Calculations on a Pd-for-Sn substitution in rutile SnO2 [P4_2/mnm] (total magnetic moment 1 μB for q = +1 and 0 μB for q = 0) with HSE06 + one-dimensional multiphonon theory (remark: other routes probably dominate; depends on where the coupling is taken; such values missed their lab check badly, and real capture can be far faster) yield a direct MPE hole capture cross section at 150 K (initial charge 0) of 4.9e-19 cm², a direct MPE hole capture cross section at 450 K (initial charge 0) of 1.7e-18 cm², a direct multiphonon rate coefficient for hole capture at T = 300 K into the defect with initial charge q = 0 of 1e-11 cm³/s and an Ea(σp) near 300 K, q = 0 before capture of 0.03 eV.
Calculations on an O atom (neighbours Ga at 1.82 Å (which has 4 O), In at 2.11 Å (6 O), In at 2.14 Å (6 O); 3.88 Å from the defect) at an O vacancy (charge 0; the missing O was bonded to 1 In and 2 Ga; nearest metals Ga at 1.6 Å, Ga at 1.8 Å, In at 2.2 Å, Ga at 3.2 Å and Ga at 3.5 Å) in a-In-Ga-O (cation ratio In:Ga = 1:2) with r²SCAN with a full core hole (remark: such values missed their lab check; a learned potential made the glass) yield a defect-induced shift of the same atom's O K-edge onset of -0.44 eV and a change in oxygen K-edge X-ray absorption centroid energy from that of the same atom without the defect of -0.18 eV.
Calculations on an O atom (of a hydroxyl; neighbours In at 2.25 Å (which has 5 O), In at 2.28 Å (6 O), In at 2.36 Å (7 O); H at 1.013 Å; 1.01 Å from the defect) at interstitial H (charge -1; as a hydroxyl; nearest metals In at 2.5 Å, In at 2.5 Å, In at 2.6 Å, In at 2.8 Å and In at 3.2 Å) in amorphous In-Ga oxide (In:Ga = 3:1) with LAK on r²SCAN geometries (remark: such values missed their lab check; a learned potential made the glass; metals trap two of the electrons, and in HSE06 such forms are almost never as stable as charge +1; includes a lasting rearrangement of the glass; the sign means little, as η is near 1) yield a nuclear quadrupole coupling constant C_Q of ¹⁷O of -4.00 MHz and a quadrupolar asymmetry of 0.75.
With HSE06, we obtain for N_O near the interface of the SiO2-capped polar faces of Al0.25Ga0.75N (interface 2 between Al0.25Ga0.75N (N face, (000-1)) and amorphous SiO2, 2.5 Å into the SiO2, 2 Si nearest neighbours) (remark: one site in one model; shallow levels aren't counted; includes a wider rearrangement of the stack; a more oxidized form may be more stable) a most stable defect charge state with the Fermi energy at the valence-band maximum of Al0.25Ga0.75N of 3 e and a stable defect charge state at EF = EC of Al0.25Ga0.75N of -1 e.
With PBEsol on HSE06 geometries, we obtain for an Y-for-Hf substitution adjacent to a H interstitial in ordered Hf0.5Zr0.5O2 [Pc] (polar orthorhombic, layer-by-layer Hf/Zr ordering on (001), defect charge -1, total spin 1/2, defect point group ≈ C1) (remark: this charge is never the stable one) a net spin magnetization summed over all H sites of 0.20 electrons, a net spin magnetization summed over all Hf sites of 0.08 electrons, a net spin magnetization summed over all O sites of 0.28 electrons, a net spin magnetization summed over all Y sites of 0.02 electrons and a net spin magnetization summed over all Zr sites of 0.42 electrons.
With binary-encounter-Bethe (BEB) theory on G0W0 levels//ωB97X-D3(BJ), we obtain for gaseous GaF2(OH) (name: difluoro(hydroxo)gallium) (remark: not checked against measurements) a Maxwellian electron-impact ionization rate coefficient at Te = 2 eV of 3.1e-17 m³/s, a Maxwellian electron-impact ionization rate coefficient at Te = 3 eV of 4.4e-16 m³/s, a Maxwellian electron-impact ionization rate coefficient at Te = 5 eV of 4.4e-15 m³/s and a Maxwellian electron-impact ionization rate coefficient at Te = 10 eV of 3.2e-14 m³/s.
With rev-vdW-DF2 on r²SCAN+rVV10 geometries, we obtain for one H2 molecule in amorphous CaMgSi2O6 (at one cell's bottleneck, in a ring of 2 Ca, 1 Mg, 4 Si and 7 O atoms, centred 1.47 Å from the nearest atom of the undisturbed glass, closest contact H to O 1.75 Å) (remark: not checked against measurements; a learned potential made the glass; bonds of the glass change) an energy barrier for permeation from the gas phase to the highest saddle point on the most favourable path through the glass of 1.05 eV and a migration energy Em (deepest site to the peak of the lowest-barrier path across the glass) of 1.22 eV.
Calculations on a Ge vacancy near the interface of HfO2 on Ge(001) (0.5 Å into the Ge from interface 1, the upper (001) face of Ge against HfO2, at a site bonded to 2 Ge + 2 O, Fermi level at the VBM of Ge, against Ge) with HSE06 (remark: one site in one model; includes a wider rearrangement of the stack; not checked against measurements) yield a ΔHf (q = 0) of -0.01 eV and a ΔHf (q = -1) of 0.48 eV.